Computed values

* SiO* + * → O* + Si* on Ru(0001), with * a surface site: harmonic transition-state theory on rev-vdW-DF2 (remark: this method missed its lab check on barriers) log₁₀ of the forward rate constant k$_{f}$ (s⁻¹) at 200 °C 6.9, log₁₀ of the forward rate constant k$_{f}$ (s⁻¹) at 300 °C 7.9, log₁₀ of the forward rate constant k$_{f}$ (s⁻¹) at 400 °C 8.6, log10 k$_{b}$ (s⁻¹ per site, unit coverages) at 300 °C 4.8, base-10 logarithm of the reactive sticking coefficient at 300 °C 0.0
* the reaction star-C4* → CCC* + C* on Si-terminated IrSi(011) (axes b < a < c), star-C4: three bare carbon atoms around a fourth: harmonic transition-state theory on optB88-vdW//rev-vdW-DF2 (remark: the same calculation in rev-vdW-DF2 missed its lab check on barriers) log₁₀ of the forward rate constant k$_{f}$ (s⁻¹) at 200 °C 1.5, log₁₀ of the forward rate constant k$_{f}$ (s⁻¹) at 300 °C 3.6, log₁₀ of the forward rate constant k$_{f}$ (s⁻¹) at 400 °C 5.1, log10 k$_{b}$ (s⁻¹ per site, unit coverages) at 300 °C 6.1
* reaction NH3* → NH2* + H* on Si-terminated ZrSi2(021) (axes c < a < b): harmonic transition-state theory on r²SCAN+rVV10//rev-vdW-DF2 (remark: the same calculation in rev-vdW-DF2 missed its lab check on barriers) log₁₀ of the forward rate constant k$_{f}$ (s⁻¹) at 200 °C 5.2, log₁₀ of the forward rate constant k$_{f}$ (s⁻¹) at 300 °C 6.5, log₁₀ of the forward rate constant k$_{f}$ (s⁻¹) at 400 °C 7.4, log10 k$_{b}$ (s⁻¹ per site, unit coverages) at 300 °C -4.9, base-10 logarithm of the reactive sticking coefficient at 300 °C -1.2
* the reaction CH3C(O)O* → CH3CO* + O* on Rh(111): harmonic transition-state theory on rev-vdW-DF2 (remark: this method missed its lab check on barriers) log₁₀ of the forward rate constant k$_{f}$ (s⁻¹) at 200 °C 0.9, log₁₀ of the forward rate constant k$_{f}$ (s⁻¹) at 300 °C 2.8, log₁₀ of the forward rate constant k$_{f}$ (s⁻¹) at 400 °C 4.2, log10 k$_{b}$ (s⁻¹ per site, unit coverages) at 300 °C 4.6
* elementary step BH$_{3}$* → BH$_{2}$* + H* on O-covered Mo(110) with 8.0 preadsorbed O atoms per nm², supercell area of 1.12 nm²: harmonic transition-state theory on rev-vdW-DF2 (remark: this method missed its lab check on clean surfaces' barriers; the layer rearranges into a higher form than its reference, and a lower one may exist) log₁₀ of the forward rate constant k$_{f}$ (s⁻¹) at 200 °C 11.2, log₁₀ of the forward rate constant k$_{f}$ (s⁻¹) at 300 °C 11.6, log₁₀ of the forward rate constant k$_{f}$ (s⁻¹) at 400 °C 11.9
* reaction Ir(CH2CHCHCH2)(Cp)* + O* → Ir(Cp)* + CH2CHCH(CH2)O* on Ir(111): harmonic transition-state theory on optB88-vdW//rev-vdW-DF2 (remark: the same calculation in rev-vdW-DF2 missed its lab check on barriers; the path may rise further; only an estimate, as no saddle converged) log10 of the forward rate constant in site⁻¹ s⁻¹ at 200 °C and unit coverages 4.8, log10 of the forward rate constant in site⁻¹ s⁻¹ at 300 °C and unit coverages 6.3, log10 of the forward rate constant in site⁻¹ s⁻¹ at 400 °C and unit coverages 7.3, log10 k$_{b}$ (s⁻¹ per site, unit coverages) at 300 °C -16.7
* surface decomposition of SiCl$_{2}$I* to SiCl$_{2}$* + I* on the Si termination of TiSi$_{2}$(111) in the C54 phase: harmonic transition-state theory on RPBE//rev-vdW-DF2 log₁₀ of the forward rate constant k$_{f}$ (s⁻¹) at 200 °C 12.0, log₁₀ of the forward rate constant k$_{f}$ (s⁻¹) at 300 °C 12.1, log₁₀ of the forward rate constant k$_{f}$ (s⁻¹) at 400 °C 12.2, log10 k$_{b}$ (s⁻¹ per site, unit coverages) at 300 °C 10.4
* the reaction Al(CH3)Cl* → AlCl* + CH3* on Al/Ni-terminated NiAl(110): harmonic transition-state theory on optB88-vdW//rev-vdW-DF2 (remark: the same calculation in rev-vdW-DF2 missed its lab check on barriers) log₁₀ of the forward rate constant k$_{f}$ (s⁻¹) at 200 °C 3.9, log₁₀ of the forward rate constant k$_{f}$ (s⁻¹) at 300 °C 5.3, log₁₀ of the forward rate constant k$_{f}$ (s⁻¹) at 400 °C 6.3, log10 k$_{b}$ (s⁻¹ per site, unit coverages) at 300 °C 11.9
* surface reaction TiI₄* + AlCl₃* → AlCl₃I* + TiI₃* on the Al-terminated γ-TiAl(110) surface: harmonic transition-state theory on optB88-vdW//rev-vdW-DF2 (remark: the same calculation in rev-vdW-DF2 missed its lab check on barriers; an adsorbed state has a lower form, perhaps behind a barrier; DFT didn't follow the whole path) log10 of the forward rate constant in site⁻¹ s⁻¹ at 200 °C and unit coverages 10.7, log10 of the forward rate constant in site⁻¹ s⁻¹ at 300 °C and unit coverages 10.9, log10 of the forward rate constant in site⁻¹ s⁻¹ at 400 °C and unit coverages 11.0
* CH$_{2}$CHCC(a) → CHCHCC(a) + H(a) on the Cu(111) facet: harmonic transition-state theory on rev-vdW-DF2 (remark: this method missed its lab check on barriers) log₁₀ of the forward rate constant k$_{f}$ (s⁻¹) at 200 °C 0.5, log₁₀ of the forward rate constant k$_{f}$ (s⁻¹) at 300 °C 2.5, log₁₀ of the forward rate constant k$_{f}$ (s⁻¹) at 400 °C 4.0, log10 k$_{b}$ (s⁻¹ per site, unit coverages) at 300 °C 7.3
* elementary step C$_{2}$H$_{2}$_ad → 2 CH_ad on Al-terminated Al$_{3}$Ta(110): harmonic transition-state theory on optB88-vdW//rev-vdW-DF2 (remark: the same calculation in rev-vdW-DF2 missed its lab check on barriers) log₁₀ of the forward rate constant k$_{f}$ (s⁻¹) at 200 °C 5.2, log₁₀ of the forward rate constant k$_{f}$ (s⁻¹) at 300 °C 6.6, log₁₀ of the forward rate constant k$_{f}$ (s⁻¹) at 400 °C 7.7, log10 k$_{b}$ (s⁻¹ per site, unit coverages) at 300 °C 6.3, base-10 logarithm of the reactive sticking coefficient at 300 °C 0.0
* conversion of MoO(OH)Cl$_{2}$* and H* into MoOCl$_{2}$* and H$_{2}$O* over the silicon-terminated (10$\bar{1}$1) facet of hexagonal MoSi$_{2}$: harmonic transition-state theory on RPBE//rev-vdW-DF2 log10 of the forward rate constant in site⁻¹ s⁻¹ at 200 °C and unit coverages -3.3, log10 of the forward rate constant in site⁻¹ s⁻¹ at 300 °C and unit coverages -0.5, log10 of the forward rate constant in site⁻¹ s⁻¹ at 400 °C and unit coverages 1.5, log10 k$_{b}$ (s⁻¹ per site, unit coverages) at 300 °C 1.1
* the reaction SiF4* → SiF3* + F* on Si-terminated Mo3Si(110): harmonic transition-state theory on RPBE//rev-vdW-DF2 (remark: the reactant is unbound in this method, so this means little) log₁₀ of the forward rate constant k$_{f}$ (s⁻¹) at 200 °C 0.7, log₁₀ of the forward rate constant k$_{f}$ (s⁻¹) at 300 °C 2.6, log₁₀ of the forward rate constant k$_{f}$ (s⁻¹) at 400 °C 4.0
* splitting of SiHCH$_{3}$* into CH$_{3}$* + SiH* on the mixed nickel/silicon-terminated NiSi(111) surface: harmonic transition-state theory on optB88-vdW//rev-vdW-DF2 (remark: the same calculation in rev-vdW-DF2 missed its lab check on barriers) log₁₀ of the forward rate constant k$_{f}$ (s⁻¹) at 200 °C 1.1, log₁₀ of the forward rate constant k$_{f}$ (s⁻¹) at 300 °C 3.1, log₁₀ of the forward rate constant k$_{f}$ (s⁻¹) at 400 °C 4.4, log10 k$_{b}$ (s⁻¹ per site, unit coverages) at 300 °C -3.9
* splitting of AlH(CH$_{3}$)Cl* into AlHCl* + CH$_{3}$* on the mixed aluminum/scandium-terminated Al$_{3}$Sc(111) surface: harmonic transition-state theory on RPBE//rev-vdW-DF2 log₁₀ of the forward rate constant k$_{f}$ (s⁻¹) at 200 °C 4.5, log₁₀ of the forward rate constant k$_{f}$ (s⁻¹) at 300 °C 5.9, log₁₀ of the forward rate constant k$_{f}$ (s⁻¹) at 400 °C 6.9, log10 k$_{b}$ (s⁻¹ per site, unit coverages) at 300 °C 7.8, base-10 logarithm of the reactive sticking coefficient at 300 °C -2.9